formula  symmetry  system  method  remark  result
rhombohedral CaSc₂MoO₆  #146  substitutional H impurity at the O site (4-fold site), 1 in 24  DFT-HSE06  -  calculated E_gap (HOMO-LUMO) 1.714 eV; total spin moment m_s of the cell 9 μB; maximum local spin moment 1.864 μB
trigonal InGa₇Se₅S₃  #156  neutral Ga self-interstitial, 48-atom cell  HSE06+D3(BJ)  -  calculated E_gap (HOMO-LUMO) 0.000 eV
rhombohedral In₇P₆Sb  #160  neutral Sb self-interstitial, 42-atom cell  vdW-DF  -  calculated E_gap (HOMO-LUMO) 0.000 eV
trigonal MnSb₂O₆ (manganese(II) antimonate)  #162  -  LDA+SOC  -  calculated E_gap (HOMO-LUMO) 0.304 eV
monoclinic CsVP₂S₇  #5  substitutional Sb impurity at the P site, 1 in 6  optB88-vdW  -  calculated E_gap (HOMO-LUMO) 0.101 eV
monoclinic Ag₂Ga₂Se₃Po  #5  substitutional As impurity at the Se site (site 1 of 2), 1 in 12  r2SCAN+D4  -  calculated E_gap (HOMO-LUMO) 0.000 eV
triclinic Ba₂LaRuO₆  #2  neutral La-on-Ba antisite, 30-atom cell  DFT-HSE06  not the ground state  calculated E_gap (HOMO-LUMO) 0.181 eV; total spin moment m_s of the cell 8 μB; maximum local spin moment 1.884 μB
rhombohedral Rb₂KAu₃Bi₂  #166  neutral Bi self-interstitial, 32-atom cell  vdW-DF2  -  calculated E_gap (HOMO-LUMO) 0.000 eV